Calculations on Y10Os2Br15 in P-1, triclinic with r2SCAN+rVV10 yield a states at the Fermi level of 0.11 per eV per atom.
With r²SCAN, we obtain for CsRbTcF6 in P-31c a nearest neighbours (Tc–F) of 1.95 Å, a nearest neighbours (Rb–F) of 2.82 Å and a nearest neighbours (Cs–F) of 2.99 Å.
With r2SCAN+rVV10, we obtain for LiTlBaCl4 in P21/m, monoclinic a field gradient Vzz (Ba) of 6.19 ×10²¹ V/m², a field gradient's asymmetry (Ba) of 0.96, a quadrupole coupling size (Ba) of 35.3 MHz and a highest NQR line (Ba) of 20.2 MHz.
With r²SCAN, we obtain for FrCuZrS3 in Cmcm, orthorhombic an electron density of states mass of 2.2 m_e, an effective density of conduction states at 300 K of 8.2e+19 per cm³, a distance to the next conduction band of 0.00 eV, a hole mass of 0.71 m_e, a hole density of states mass of 1.4 m_e and an effective density of valence states at 300 K of 4.2e+19 per cm³.